Simulation summary

| Compound | Symmetry | Functional | Result |
|---|---|---|---|
| orthorhombic Mg<sub>2</sub>PtAg | Pmmm | r2SCAN | 5d-projected local density of states at the Fermi level per eV per platinum atom 0.23; 4d-projected local density of states at the Fermi level per eV per silver atom 0.030 |
| orthorhombic Ti<sub>3</sub>AlC | Cmcm | r2SCAN | g(E<sub>F</sub>) 0.66 per eV per atom |